Computed values

When melt-quenched amorphous CoB (atomic ratio Co:B = 79:21) is calculated with r2SCAN (remark: a learned potential made the glass), the mass density ρ_m is 8.355 g/cm3, the mean coordination number (MCN) is 12.2, the average distance between bonded atoms is 2.396 Å and the formation energy E_f is 0.0334 eV per atom.
We ran r2SCAN+rVV10 on glassy B–Y–O (24.4 at.% B, 15.6 at.% Y and 60 at.% O) (remark: a learned potential made the glass) and found that its mass density ρ_m is 3.666 g/cm3, its modulus of elasticity is 81.8 GPa, its average cation coordination number is 4.62, its average distance between bonded atoms is 1.941 Å and its formation energy E_f is -3.13 eV per atom.
When amorphous La60Ti25Zr10Ta5 oxide is calculated with r2SCAN+rVV10 (remark: a learned potential made the glass), the mass density ρ_m is 5.799 g/cm3, the modulus of elasticity is 86.3 GPa, the average cation coordination number is 6.48, the average distance between bonded atoms is 2.319 Å and the formation energy E_f is -3.65 eV per atom.
When glassy AsTeSe (atomic ratio As:Te:Se = 50:39:11) is calculated with r2SCAN with HSE06's shift (remark: a learned potential made the glass), the index of refraction at 1550 nm is 3.822.